First-principles data

Task: estimate the r2SCAN result for the (100) face of TiIn8Sc7Se16 (C2/m, #12).
Answer: surface energy 0.36 J/m^2